First-principles data

According to r²SCAN, SrBa2TeO6 (space group C2/m) has a magnitude of e²qQ/h at the Sr site of 8.96 MHz, a position of the highest-frequency peak in the strontium NQR spectrum of 1.42 MHz, an electric field gradient V_zz at Te of -0.20 ×10²¹ V/m² and a (V_xx − V_yy)/V_zz at the Te site of 0.86.
According to r²SCAN+U, Rb2Mn(SO4)2·6H2O (space group P21/c) has a magnitude of e²qQ/h at the Mn site of 22.5 MHz, a position of the highest-frequency peak in the manganese NQR spectrum of 6.42 MHz, an electric field gradient V_zz at S of -0.69 ×10²¹ V/m², a (V_xx − V_yy)/V_zz at the S site of 0.58, a magnitude of e²qQ/h at the S site of 1.16 MHz and a position of the highest-frequency peak in the sulfur NQR spectrum of 0.612 MHz.
According to r²SCAN+U, VMnO3-I has a magnitude of e²qQ/h at the V site of 4.64 MHz and a position of the highest-frequency peak in the vanadium NQR spectrum of 0.939 MHz.
According to r²SCAN+rVV10, Cu2LaSb2O4Se2 (space group I4/mmm) has a magnitude of e²qQ/h at the Cu site of 10.7 MHz, a position of the highest-frequency peak in the copper NQR spectrum of 5.37 MHz, an electric field gradient V_zz at Sb of -16.9 ×10²¹ V/m², a (V_xx − V_yy)/V_zz at the Sb site of 0.00, a magnitude of e²qQ/h at the Sb site of 221 MHz and a position of the highest-frequency peak in the antimony NQR spectrum of 66.4 MHz.
According to r²SCAN, NaZnMoO5H (space group Pnma) has a magnitude of e²qQ/h at the Zn site of 32.7 MHz, a position of the highest-frequency peak in the zinc NQR spectrum of 9.75 MHz, an electric field gradient V_zz at Mo of 2.38 ×10²¹ V/m², a (V_xx − V_yy)/V_zz at the Mo site of 0.77, a magnitude of e²qQ/h at the Mo site of 1.27 MHz and a position of the highest-frequency peak in the molybdenum NQR spectrum of 0.348 MHz.
According to r²SCAN, CaCrNb2N4 (space group Cmcm) has a magnitude of e²qQ/h at the Cr site of 7.13 MHz, a position of the highest-frequency peak in the chromium NQR spectrum of 3.69 MHz, an electric field gradient V_zz at Nb of 3.07 ×10²¹ V/m², a (V_xx − V_yy)/V_zz at the Nb site of 0.72, a magnitude of e²qQ/h at the Nb site of 23.7 MHz and a position of the highest-frequency peak in the niobium NQR spectrum of 3.78 MHz.
At the r²SCAN level, CuPdSbSe3 (space group P212121) shows a magnitude of e²qQ/h at the Sb site of 264 MHz and a position of the highest-frequency peak in the antimony NQR spectrum of 77.2 MHz.
At the r²SCAN+rVV10 level, Na2LaInI6 (space group R3) shows a magnitude of e²qQ/h at the In site of 23.6 MHz and a position of the highest-frequency peak in the indium NQR spectrum of 3.94 MHz.
According to r²SCAN+U, KSrFeCmO6 (space group F-43m) has a magnitude of e²qQ/h at the O site of 6.79 MHz and a position of the highest-frequency peak in the oxygen NQR spectrum of 2.01 MHz.
According to r²SCAN, Nb2GeSiSb2 (space group P-4m2) has a magnitude of e²qQ/h at the Sb site of 86.6 MHz and a position of the highest-frequency peak in the antimony NQR spectrum of 26.0 MHz.
According to r²SCAN, beta-molybdenum monoboride has a magnitude of e²qQ/h at the B site of 0.181 MHz and a position of the highest-frequency peak in the boron NQR spectrum of 0.093 MHz.
According to r²SCAN+rVV10, TaCuSrS4 (space group P21/m) has a magnitude of e²qQ/h at the Cu site of 16.7 MHz, a position of the highest-frequency peak in the copper NQR spectrum of 8.84 MHz, an electric field gradient V_zz at Ta of -18.8 ×10²¹ V/m², a (V_xx − V_yy)/V_zz at the Ta site of 0.14, a magnitude of e²qQ/h at the Ta site of 1441 MHz and a position of the highest-frequency peak in the tantalum NQR spectrum of 308 MHz.
At the r²SCAN level, Mn2Ga2Si (space group P-3m1) shows a magnitude of e²qQ/h at the Ga site of 33.5 MHz, a position of the highest-frequency peak in the gallium NQR spectrum of 16.8 MHz, an electric field gradient V_zz at Si of 8.30 ×10²¹ V/m² and a (V_xx − V_yy)/V_zz at the Si site of 0.00.
According to r²SCAN+rVV10, ZrAs2Se (space group P4mm) has a magnitude of e²qQ/h at the As site of 186 MHz, a position of the highest-frequency peak in the arsenic NQR spectrum of 92.8 MHz, an electric field gradient V_zz at Se of -6.25 ×10²¹ V/m² and a (V_xx − V_yy)/V_zz at the Se site of 0.01.
According to r²SCAN+rVV10, RbAg3ZrS4 (space group P-43m) has a magnitude of e²qQ/h at the S site of 10.8 MHz and a position of the highest-frequency peak in the sulfur NQR spectrum of 5.38 MHz.
According to r²SCAN, lisitsynite (KSi2BO6) has a magnitude of e²qQ/h at the B site of 0.093 MHz and a position of the highest-frequency peak in the boron NQR spectrum of 0.050 MHz.
According to r²SCAN, Mn2VTi3 (space group P4/mmm) has a magnitude of e²qQ/h at the Mn site of 11.4 MHz and a position of the highest-frequency peak in the manganese NQR spectrum of 3.43 MHz.
According to r²SCAN, Cu3Pd2Ba (space group P6/mmm) has a magnitude of e²qQ/h at the Pd site of 135 MHz, a position of the highest-frequency peak in the palladium NQR spectrum of 40.5 MHz, an electric field gradient V_zz at Cu of 6.10 ×10²¹ V/m², a (V_xx − V_yy)/V_zz at the Cu site of 0.42, a magnitude of e²qQ/h at the Cu site of 32.5 MHz and a position of the highest-frequency peak in the copper NQR spectrum of 16.7 MHz.
According to r²SCAN+rVV10, Rb4VS4 (space group P42/nmc) has a magnitude of e²qQ/h at the V site of 8.04 MHz, a position of the highest-frequency peak in the vanadium NQR spectrum of 1.72 MHz, an electric field gradient V_zz at S of 2.41 ×10²¹ V/m², a (V_xx − V_yy)/V_zz at the S site of 0.64, a magnitude of e²qQ/h at the S site of 4.05 MHz and a position of the highest-frequency peak in the sulfur NQR spectrum of 2.16 MHz.
According to r²SCAN, InNi2Ho4Ge4 (space group C2/m) has a magnitude of e²qQ/h at the In site of 147 MHz and a position of the highest-frequency peak in the indium NQR spectrum of 24.1 MHz.
At the r²SCAN level, Sc5Mg2Cu2Ag (space group P4/mbm) shows a magnitude of e²qQ/h at the Cu site of 7.37 MHz, a position of the highest-frequency peak in the copper NQR spectrum of 3.94 MHz, an electric field gradient V_zz at Ag of 1.29 ×10²¹ V/m² and a (V_xx − V_yy)/V_zz at the Ag site of 0.00.
At the r²SCAN level, Na3SbO3 (space group I-43m) shows a magnitude of e²qQ/h at the Sb site of 371 MHz, a position of the highest-frequency peak in the antimony NQR spectrum of 111 MHz, an electric field gradient V_zz at O of 7.47 ×10²¹ V/m², a (V_xx − V_yy)/V_zz at the O site of 0.04, a magnitude of e²qQ/h at the O site of 4.63 MHz and a position of the highest-frequency peak in the oxygen NQR spectrum of 1.39 MHz.
At the r²SCAN level, MoHf2B2 (space group P4/mbm) shows a magnitude of e²qQ/h at the Mo site of 4.66 MHz, a position of the highest-frequency peak in the molybdenum NQR spectrum of 1.40 MHz, an electric field gradient V_zz at B of 0.41 ×10²¹ V/m², a (V_xx − V_yy)/V_zz at the B site of 0.33, a magnitude of e²qQ/h at the B site of 0.402 MHz and a position of the highest-frequency peak in the boron NQR spectrum of 0.205 MHz.
At the r²SCAN level, Al5CuNiBa (space group Imm2) shows a magnitude of e²qQ/h at the Ni site of 5.50 MHz, a position of the highest-frequency peak in the nickel NQR spectrum of 2.88 MHz, an electric field gradient V_zz at Cu of 0.41 ×10²¹ V/m², a (V_xx − V_yy)/V_zz at the Cu site of 0.70, a magnitude of e²qQ/h at the Cu site of 2.16 MHz and a position of the highest-frequency peak in the copper NQR spectrum of 1.17 MHz.